Calculated properties

## AcRhTeO6 (No. 149)
r²SCAN with spin–orbit coupling results
energy separation of the spin-split valence bands: 190 meV
conduction-band spin splitting: 74 meV

## BiMgF5 (No. 15)
r²SCAN with spin–orbit coupling results
energy separation of the spin-split valence bands: 0.00 meV
spin-splitting parameter α of the valence band: 0.00 eV Å
conduction-band spin splitting: 0.00 meV
SOC-induced spin-splitting parameter α (conduction band): 0.00 eV Å

## C16H10Cl4O6Zn (No. 2)
r²SCAN with spin–orbit coupling results
energy separation of the spin-split valence bands: 0.00 meV
spin-splitting parameter α of the valence band: 0.00 eV Å
conduction-band spin splitting: 0.00 meV
SOC-induced spin-splitting parameter α (conduction band): 0.00 eV Å

## C11H12N4S2 (P-1)
r²SCAN with spin–orbit coupling results
energy separation of the spin-split valence bands: 0.00 meV
spin-splitting parameter α of the valence band: 0.00 eV Å
conduction-band spin splitting: 0.00 meV
SOC-induced spin-splitting parameter α (conduction band): 0.00 eV Å

## SrCaTiO4 (No. 107)
r²SCAN with spin–orbit coupling results
energy separation of the spin-split valence bands: 0.00 meV
conduction-band spin splitting: 0.00 meV

## C6H6ClN3O2 (No. 7)
r²SCAN with spin–orbit coupling results
energy separation of the spin-split valence bands: 0.00 meV
conduction-band spin splitting: 0.00 meV

## Al2Se2S (No. 109)
r²SCAN with spin–orbit coupling results
energy separation of the spin-split valence bands: 0.00 meV
conduction-band spin splitting: 0.00 meV

## Cs5AgO2Se (No. 123)
r²SCAN with spin–orbit coupling results
energy separation of the spin-split valence bands: 0.00 meV
spin-splitting parameter α of the valence band: 0.00 eV Å
conduction-band spin splitting: 0.00 meV
SOC-induced spin-splitting parameter α (conduction band): 0.00 eV Å

## Cs2PbHgO4 (No. 5)
r²SCAN with spin–orbit coupling results
energy separation of the spin-split valence bands: 39 meV
conduction-band spin splitting: 0.00 meV
SOC-induced spin-splitting parameter α (conduction band): 0.09 eV Å

## Cs2U3HfO12 (No. 166)
r²SCAN with spin–orbit coupling results
energy separation of the spin-split valence bands: 0.00 meV
spin-splitting parameter α of the valence band: 0.00 eV Å
conduction-band spin splitting: 0.00 meV
SOC-induced spin-splitting parameter α (conduction band): 0.00 eV Å

## C2H6N4S (No. 15)
r²SCAN with spin–orbit coupling results
energy separation of the spin-split valence bands: 0.00 meV
spin-splitting parameter α of the valence band: 0.00 eV Å
conduction-band spin splitting: 0.00 meV
SOC-induced spin-splitting parameter α (conduction band): 0.00 eV Å

## RbMgRhF6 (No. 74)
r²SCAN with spin–orbit coupling results
energy separation of the spin-split valence bands: 0.00 meV
spin-splitting parameter α of the valence band: 0.00 eV Å
conduction-band spin splitting: 0.00 meV
SOC-induced spin-splitting parameter α (conduction band): 0.00 eV Å